Simulation summary

Si(001) with an overlayer of SiO2, added Br atom (bonded to 1 Si at 2.22 Å; 0.8 Å into the amorphous SiO2 from the interface) at a Si dangling bond (backed by three Si, a model of the Pb1 centre) with added Br (charge 0; at the interface) in a stack; HSE (remark: one small model of the interface); ground-state IAO charge of Br: -0.18 e